DFT results

Formula & Symmetry & System & Functional & Remark & Magnetic moment [μB per atom] \\
\hline
Pd2Fe3Co2 & Cm & using the Mn2Fe3Co2 cell parameters & DFT-HSE06 & - & 1.87 \\
Gd2NBi & P4/nmm & - & DFT-r2SCAN & - & 3.50 \\
MgMn4SeTe4 & R3m & - & DFT (LDA) & - & 1.99 \\
DyCu2Ga2 & I4/mmm & using the DyCu2Si2 cell parameters & BEEF-vdW & - & 0.97 \\
SrRh2O6 & P-31m & - & DFT-r2SCAN & - & 0.44 \\
ordered FeIn0.5Ga1.5Se4 & C2 & FM & HSEsol & - & 0.57 \\
Fe4STe3 & P4mm & - & r2SCAN+rVV10 & - & 1.39 \\
Co2PtSiO4 & Fmm2 & - & OFR2 & - & 0.75 \\
La5V2O12 & C2/m & AFM, alternating (110) planes & DFT-HSE06 & - & 0.05 \\
Hg5CrNi2O8 & P4/mmm & - & MS-B86bl & - & 0.40 \\
Cr3Co & Pm-3n & -0.8% axial strain in the [001] direction & DFT (LDA) & - & 0.14 \\
PuTl3 & Pm-3m & +4.5% (111) biaxial strain, out-of-plane dimension fixed & DFT-r2SCAN & - & 0.00 \\
FeMoCo16 & C2/m & - & DFT-PBEsol & - & 1.35 \\
CsUAuTe3 & Cmcm & (010) in-plane biaxial strain of +1.2% & DFT-HSE06 & - & 0.33 \\
Co7Ir & P4/mmm & - & DFT-HSE06 & - & 1.87 \\
Fe7InN2 & Fm-3m & - & DFT-HSE06 & - & 1.82 \\
GdPtPO & P4/nmm & - & LDA (VWN) & - & 1.73 \\
MgCo2Pd9 & I4/mmm & - & WC & - & 0.50 \\
Nb3WFe2 & P4/mmm & AFM, alternating (110) planes & MVS & - & 0.00 \\
CoPdNi & Imm2 & +1.6% (001) biaxial strain, out-of-plane dimension fixed & DFT-PBEsol & - & 0.94 \\
Sc3RhCo2 & I4/mmm & - & BEEF-vdW & - & 0.05 \\
Pu2SOF2 & P-4m2 & P-4m2 order with 100% unlike pairs & DFT-HSE06 & - & 1.67 \\
rock salt CoO & - & (110) in-plane biaxial strain of +0.8% & SOGGA & not the ground state & 1.34 \\
MnGa2S4 & P-3m1 & - & r2SCAN+rVV10 & not the ground state & 0.71 \\